{"compound": "C14H12CuN2O8S2", "space_group": "P-1", "method": "r²SCAN+rVV10", "principal component of the electric field gradient at the nitrogen site [×10²¹ V/m²]": 6.36, "asymmetry parameter of the electric field gradient at N": 0.77, "absolute value of the nuclear quadrupole coupling constant of nitrogen [MHz]": 3.14, "highest NQR transition frequency for N [MHz]": 2.97, "principal component of the electric field gradient at the copper site [×10²¹ V/m²]": -15.2, "asymmetry parameter of the electric field gradient at Cu": 0.20}
{"compound": "monoclinic Hf2Mn3Si", "space_group": "C2/m", "method": "r²SCAN", "Curie–Weiss temperature [K]": -1290}
{"compound": "rhombohedral ordered Ba0.75Sr0.25Al2", "space_group": "R3m", "method": "r²SCAN", "barium 5d density of states at the Fermi energy per eV per barium atom": 0.49, "strontium 4d density of states at the Fermi energy per eV per strontium atom": 0.44, "aluminum 3p density of states at the Fermi energy per eV per aluminum atom": 0.39}
{"compound": "hexagonal BaIr3Ga2", "space_group": "P6/mmm", "method": "r²SCAN", "interband ε2 at 0.5 eV": 17, "interband ε2 at 0.75 eV": 32, "interband ε2 at 1 eV": 52, "interband ε2 at 1.25 eV": 49, "interband ε2 at 1.5 eV": 21, "interband ε2 at 2 eV": 13}